Simulation summary

Rb2KIrO6 in No. 225 by HSE -> calculated band gap 1.4 eV
TcHBrCl6 in No. 1 by r2SCAN+rVV10 -> hole eff. mass (25° from [01−1]) 10 m0, hole eff. mass (27° from [10−1]) 19 m0
Li2HfN2 in No. 164 by r²SCAN -> C11 391 GPa, C12 68.0 GPa, C13 57.0 GPa, C33 218 GPa, C44 116 GPa, C14 -21.2 GPa
K2TaCl4F2 in No. 12 by r2SCAN+rVV10 -> b-axis hole mass m_h,b 29 m0, m_h* (⊥ ab plane) 30 m0
CeFe2TiO6 in P21/c by r2SCAN+U -> shortest Ti–O distance 1.94 Å, shortest Fe–O distance 2.02 Å, shortest Ce–O distance 2.17 Å
La4CuGa3 in P4/mmm by r²SCAN -> 5d-projected electron count per La site in the occupied bands 2.2, DOS-weighted average of E − E_F over occupied La 5d states -1.80 eV, 4f-projected electron count per La site in the occupied bands 0.2, DOS-weighted average of E − E_F over occupied La 4f states -1.07 eV, 3d-projected electron count per Cu site in the occupied bands 9.7, DOS-weighted average of E − E_F over occupied Cu 3d states -2.91 eV
La2Rh5Zn12 in R-3m by r²SCAN -> Im ε_inter at ħω = 3 eV 12, Im ε_inter at ħω = 5 eV 6.5
Sr5Cr3F19 in No. 1 by r2SCAN+U -> C45 -2.6 GPa, C46 1.3 GPa, C56 3.0 GPa
TlLa2Cl7 in No. 12 by r2SCAN+rVV10 -> shortest La–Cl distance 2.79 Å, shortest Tl–Cl distance 3.20 Å
In4GaSn5 in Cmmm by r²SCAN -> shortest Ga–Sn distance 3.05 Å, shortest In–Sn distance 3.29 Å
TiO2 (titanium(IV) oxide) in No. 152 by r²SCAN -> 3d-projected electron count per Ti site in the occupied bands 2.0, centre of gravity of the occupied Ti 3d states with respect to the top of the valence band -2.37 eV, 2p-projected electron count per O site in the occupied bands 4.8, centre of gravity of the occupied O 2p states with respect to the top of the valence band -1.65 eV
Fr2LiSbAt6 in No. 225 by r2SCAN+rVV10 -> 5s-projected electron count per Sb site in the occupied bands 2.0, centre of gravity of the occupied Sb 5s states with respect to the top of the valence band -8.29 eV, 5p-projected electron count per Sb site in the occupied bands 2.5, centre of gravity of the occupied Sb 5p states with respect to the top of the valence band -3.50 eV, 6p-projected electron count per At site in the occupied bands 5.4, centre of gravity of the occupied At 6p states with respect to the top of the valence band -1.34 eV
PtGeTe4 in No. 12 by r2SCAN+rVV10 -> hyperbolic bandwidth 0.00 eV, avg. Im ε_inter for λ from 800 to 2500 nm 50
Tl2Se3 (dithallium triselenide) in No. 15 by r2SCAN+rVV10 -> bulk modulus divided by modulus of rigidity 3.46, longitudinal wave velocity 2.25 km/s, transverse acoustic velocity 1.03 km/s, average sound speed v_avg 1.16 km/s, Debye temperature 114 K, minimum phonon thermal conductivity 0.26 W/(m·K)
Ba4YNp3O12 in No. 12 by r2SCAN+U -> shortest Np–O distance 2.11 Å, shortest Y–O distance 2.25 Å, shortest Ba–O distance 2.68 Å
NaGaTeO5 in C2/c by r²SCAN -> density-of-states mass of conduction electrons 0.40 m0, effective density of states for electrons at T = 300 K 6.3e+18 cm⁻³, energy difference between the first and second conduction bands 2.68 eV, m_h* 2.5 m0, hole density-of-states effective mass 2.4 m0, valence-band effective DOS at 300 K 9.5e+19 cm⁻³